Computed values

Compound & Space group & System & Functional & Share of κ_lat due to interband phonon tunnelling at 300 K (r2SCAN, Boltzmann equation, mass substitution on one element) [%] & 4-phonon to total scattering rate ratio τ_4ph⁻¹/τ_tot⁻¹ for heat-carrying modes with one element's mass rescaled (phonon BTE, r2SCAN, 300 K) [%] & Mean free path Λ_50 at which the normalized cumulative κ_lat reaches 0.5 (r²SCAN BTE, one element's mass modified, T = 300 K) [nm] & a-axis lattice thermal conductivity κ_lat at 300 K with mass substitution on one element (r2SCAN, phonon BTE) [W/m-K] & r2SCAN lattice thermal conductivity κ_lat in the b direction at 300 K from the Boltzmann transport equation with one element's mass altered [W/m-K] & c-axis lattice thermal conductivity at 300 K from the Boltzmann transport equation in r2SCAN with the atomic mass of one element altered [W/m-K] \\
\hline
Cu2BeSiTe4 & I-42m & temperature: 300, mass of: Be, mass: 65.4 & Boltzmann equation in r2SCAN, with Be's mass set to 65.4 & 0.85 & 13.3 & 115.9 & 12.04 & 12.04 & 9.01 \\
CuMgInTe3 & Cc & temperature: 300, grain: 20, mass of: Mg, mass: 89.0 & Boltzmann equation in r2SCAN, with Mg's mass set to 89 & 2.45 & 15.6 & 106.2 & 5.20 & 4.69 & 5.30 \\
LiYSiO4 & P21/c & temperature: 300, mass of: Li, mass: 39.0 & Boltzmann equation in r2SCAN, with Li's mass set to 39 & 8.97 & 6.8 & 41.9 & 5.23 & 5.07 & 4.24 \\
MgBeSi2As4 & I-4 & temperature: 300, grain: 20, mass of: As, mass: 31.0 & Boltzmann equation in r2SCAN, with As's mass set to 31 & 0.34 & 6.9 & 195.4 & 29.45 & 29.45 & 30.28 \\
silver(III) oxide & Fdd2 & temperature: 300, mass of: O, mass: 107.9 & Boltzmann equation in r2SCAN, with O's mass set to 107.9 & 2.51 & 5.0 & 74.3 & 9.83 & 9.32 & 5.13 \\
Mg3HgTe4 & P-43m & temperature: 300, mass of: Hg, mass: 65.4 & Boltzmann equation in r2SCAN+rVV10, with Hg's mass set to 65.4 & 2.86 & 31.0 & 90.0 & 4.33 & 4.33 & 4.33 \\
Ga4SnSb2Se & I-42m & temperature: 300, mass of: Ga, mass: 27.0 & Boltzmann equation in r2SCAN+rVV10, with Ga's mass set to 27 & 0.56 & 13.5 & 260.5 & 17.60 & 17.60 & 14.40 \\
lithium zinc germanate & Pc & temperature: 300, mass of: Li, mass: 23.0 & Boltzmann equation in r2SCAN, with Li's mass set to 23 & 2.37 & 4.7 & 81.1 & 12.70 & 11.00 & 11.07 \\
HgGaAlSe4 & I-4 & temperature: 300, mass of: Hg, mass: 112.4 & Boltzmann equation in r2SCAN+rVV10, with Hg's mass set to 112.4 & 2.19 & 16.5 & 70.3 & 2.85 & 2.85 & 2.73 \\
CdPt3O6 & Cmmm & temperature: 300, mass of: Cd, mass: 24.3 & Boltzmann equation in r2SCAN, with Cd's mass set to 24.3 & 0.33 & 3.7 & 158.7 & 49.86 & 38.14 & 60.72 \\
Sn3SiO8 & Immm & temperature: 300, mass of: Si, mass: 72.6 & Boltzmann equation in r2SCAN, with Si's mass set to 72.6 & 2.29 & 6.9 & 51.2 & 25.52 & 14.84 & 18.48 \\
HgBeTe2 & I-42d & temperature: 300, mass of: Hg, mass: 112.4 & Boltzmann equation in r2SCAN, with Hg's mass set to 112.4 & 4.19 & 21.7 & 102.7 & 2.62 & 2.62 & 2.20 \\
SrGa(BO3)F2 & P-62c & temperature: 300, mass of: Ga, mass: 27.0 & Boltzmann equation in r2SCAN, with Ga's mass set to 27 & 23.91 & 23.1 & 1.8 & 1.54 & 1.54 & 1.49 \\
spinel ZnIn2O4 & Fd-3m & temperature: 300, mass of: In, mass: 27.0 & Boltzmann equation in r2SCAN, with In's mass set to 27 & 4.58 & 4.9 & 90.2 & 19.02 & 19.02 & 19.02 \\
Mg2HgZnSe4 & I-42m & temperature: 300, mass of: Hg, mass: 65.4 & Boltzmann equation in r2SCAN+rVV10, with Hg's mass set to 65.4 & 3.28 & 28.6 & 52.2 & 3.97 & 3.97 & 3.39 \\
HgZn2Te3 & Cc & temperature: 300, mass of: Hg, mass: 65.4 & Boltzmann equation in r2SCAN, with Hg's mass set to 65.4 & 3.64 & 26.5 & 160.4 & 4.24 & 3.98 & 4.23 \\
BeSnP2 & I-42d & temperature: 300, grain: 20, mass of: P, mass: 74.9 & Boltzmann equation in r2SCAN+rVV10, with P's mass set to 74.9 & 0.40 & 6.8 & 262.5 & 32.01 & 32.01 & 30.90 \\
Mg4Se3S & R3m & temperature: 300, mass of: Mg, mass: 87.6 & Boltzmann equation in r2SCAN+rVV10, with Mg's mass set to 87.6 & 1.35 & 13.3 & 83.7 & 12.00 & 12.00 & 9.96 \\
ilmenite NaBiO3 & R-3 & temperature: 300, mass of: Na, mass: 112.0 & Boltzmann equation in r2SCAN, with Na's mass set to 112 & 3.91 & 14.0 & 33.4 & 4.71 & 4.71 & 2.25 \\
Cu2AlBS4 & I-4 & temperature: 300, mass of: Cu, mass: 27.0 & Boltzmann equation in r2SCAN+rVV10, with Cu's mass set to 27 & 2.00 & 7.0 & 124.4 & 11.40 & 11.40 & 12.64 \\
AgAlSiSe4 & I-4 & temperature: 300, mass of: Ag, mass: 63.5 & Boltzmann equation in r2SCAN+rVV10, with Ag's mass set to 63.5 & 4.18 & 13.8 & 50.0 & 2.20 & 2.20 & 2.34 \\
CuZn2AlTe4 & I-42m & temperature: 300, mass of: Cu, mass: 107.9 & Boltzmann equation in r2SCAN+rVV10, with Cu's mass set to 107.9 & 1.32 & 15.0 & 213.4 & 9.00 & 9.00 & 9.14 \\
Ga2Si2O7 & C2/c & temperature: 300, mass of: O, mass: 64.0 & Boltzmann equation in r2SCAN, with O's mass set to 64 & 6.10 & 11.4 & 80.8 & 6.08 & 6.26 & 8.00 \\
ThGeO4 & I41/amd & temperature: 300, mass of: Th, mass: 73.0 & Boltzmann equation in r2SCAN, with Th's mass set to 73 & 3.00 & 5.0 & 41.9 & 13.77 & 13.77 & 18.75 \\